{"compound": "InGaZnO4 (amorphous, low density, 5.53 g/cm³)", "system": "O atom (bonded to 1 In, 1 Ga and 1 Zn; 2.50 Å from the defect) at an O vacancy holding two H (charge +2; as one H on metal and a hydroxyl; the missing O was bonded to 1 In and 2 Ga; nearest metals Ga at 1.7 Å, In at 2.2 Å, Ga at 2.5 Å, Zn at 3.0 Å and Ga at 3.5 Å)", "method": "LAK on r2SCAN geometries", "remark": "such values missed their lab check; a learned potential made the glass", "quadrupole coupling C_Q of ¹⁷O [MHz]": 5.10}
{"compound": "amorphous In-Ga-Zn oxide (In:Ga:Zn = 5:1:6)", "system": "O atom (bonded to 4 Zn at 1.93 to 2.10 Å), defect-free, quenched sample 1", "method": "r2SCAN with semicore states", "remark": "such values missed their lab check; a learned potential made the glass", "quadrupole coupling C_Q of ¹⁷O [MHz]": 1.24}
{"compound": "amorphous In-Ga-Zn oxide (In:Ga:Zn = 3:1:2)", "system": "O atom (bonded to 1 In and 2 Ga; 2.53 Å from the defect) at interstitial H (charge -1; as H on metal; nearest metals In at 1.7 Å, Ga at 2.9 Å, In at 3.0 Å, In at 3.4 Å and In at 3.4 Å)", "method": "LAK on r2SCAN geometries", "remark": "such values missed their lab check; a learned potential made the glass; usually not the lowest form at this charge", "quadrupole coupling C_Q of ¹⁷O [MHz]": 5.88}
{"compound": "amorphous mixed oxide of indium, gallium and zinc in the atomic proportions 2:1:1", "system": "O atom (bonded to 1 In and 2 Ga; 3.11 Å from the defect) at an O vacancy (charge 0; the missing O was bonded to 1 In, 1 Ga and 1 Zn; nearest metals Ga at 1.5 Å, In at 1.7 Å, Zn at 2.0 Å, Ga at 3.1 Å and Zn at 3.5 Å)", "method": "r2SCAN", "remark": "such values missed their lab check; a learned potential made the glass", "quadrupole coupling C_Q of ¹⁷O [MHz]": 4.07, "field-gradient asymmetry η": 0.16}
{"compound": "amorphous In-Ga oxide (In:Ga = 2:1)", "system": "O atom (bonded to 1 In and 3 Ga; 3.96 Å from the defect) at interstitial H (charge -1; as H on metal; nearest metals In at 1.9 Å, In at 1.9 Å, Ga at 2.5 Å, Ga at 2.6 Å and In at 3.2 Å)", "method": "LAK on r2SCAN geometries", "remark": "such values missed their lab check; a learned potential made the glass; usually not the lowest form at this charge; includes a lasting rearrangement of the glass", "quadrupole coupling C_Q of ¹⁷O [MHz]": 1.38}
{"compound": "amorphous mixed oxide of indium, gallium and zinc in the atomic proportions 1:2:1", "system": "O atom (bonded to 1 In and 2 Ga at 1.89 to 2.10 Å), pristine structure from quench run 1", "method": "r2SCAN with semicore states", "remark": "such values missed their lab check; a learned potential made the glass", "quadrupole coupling C_Q of ¹⁷O [MHz]": 4.84}
{"compound": "amorphous In-Zn mixed oxide with a molar In-to-Zn ratio of 5:1", "system": "O atom (bonded to 4 In; 2.70 Å from the defect) at an O vacancy holding one H (charge -1; as H on metal; the missing O was bonded to 3 In; nearest metals In at 1.9 Å, In at 2.0 Å, In at 2.4 Å, In at 2.7 Å and Zn at 4.0 Å)", "method": "r2SCAN", "remark": "such values missed their lab check; a learned potential made the glass; the structure isn't a minimum in HSE06; it may ionize in a larger cell; metals trap two of the electrons, and in HSE06 such forms are almost never as stable as charge +1", "quadrupole coupling C_Q of ¹⁷O [MHz]": -2.65, "field-gradient asymmetry η": 0.69}
{"compound": "amorphous mixed oxide of indium, gallium and zinc in the atomic proportions 5:1:3", "system": "O atom (bonded to 2 In and 2 Zn; 2.90 Å from the defect) at interstitial H (charge -1; as a hydroxyl; nearest metals Zn at 2.4 Å, In at 2.6 Å, Zn at 2.6 Å, In at 2.7 Å and Zn at 2.9 Å)", "method": "LAK on r2SCAN geometries", "remark": "such values missed their lab check; a learned potential made the glass; it may ionize in a larger cell; metals trap two of the electrons, and in HSE06 such forms are almost never as stable as charge +1; includes a lasting rearrangement of the glass", "quadrupole coupling C_Q of ¹⁷O [MHz]": -1.88}
{"compound": "amorphous mixed oxide of indium, gallium and zinc in the atomic proportions 2:1:2", "system": "O atom (bonded to 2 In, 1 Ga and 1 Zn at 1.86 to 2.20 Å), pristine structure from quench run 2", "method": "HSE06 on r2SCAN geometries", "remark": "such values missed their lab check; a learned potential made the glass", "quadrupole coupling C_Q of ¹⁷O [MHz]": -2.51}
{"compound": "amorphous In-Zn oxide (In:Zn = 1:1)", "system": "O atom (bonded to 1 In and 3 Zn; 2.91 Å from the defect) at an O vacancy holding one H (charge +1; as H on metal; the missing O was bonded to 3 In and 1 Zn; nearest metals Zn at 1.9 Å, In at 2.2 Å, In at 2.6 Å, In at 2.7 Å and Zn at 2.7 Å)", "method": "LAK on r2SCAN geometries", "remark": "such values missed their lab check; a learned potential made the glass", "quadrupole coupling C_Q of ¹⁷O [MHz]": 1.38}
{"compound": "amorphous mixed oxide of indium, gallium and zinc in the atomic proportions 2:2:1", "system": "O atom (bonded to 1 In and 2 Ga; to 2 In and 1 Ga without the defect; 3.07 Å from the defect) at interstitial H (charge -1; as a hydroxyl; nearest metals Ga at 2.5 Å, In at 2.7 Å, Ga at 3.2 Å, In at 3.2 Å and Ga at 3.5 Å)", "method": "r2SCAN", "remark": "such values missed their lab check; a learned potential made the glass; it may ionize in a larger cell; metals trap two of the electrons, and in HSE06 such forms are almost never as stable as charge +1; includes a lasting rearrangement of the glass", "quadrupole coupling C_Q of ¹⁷O [MHz]": 4.30, "field-gradient asymmetry η": 0.72}
{"compound": "amorphous In-Ga oxide (In:Ga = 1:1)", "system": "O atom (bonded to 1 In and 3 Ga; 2.54 Å from the defect) at an O vacancy holding one H (charge -1; as H on metal; the missing O was bonded to 3 In and 1 Ga; nearest metals Ga at 1.7 Å, In at 1.8 Å, In at 2.5 Å, Ga at 3.6 Å and Ga at 3.7 Å)", "method": "r2SCAN", "remark": "such values missed their lab check; a learned potential made the glass; metals trap two of the electrons, and in HSE06 such forms are almost never as stable as charge +1", "quadrupole coupling C_Q of ¹⁷O [MHz]": -3.44, "field-gradient asymmetry η": 0.37}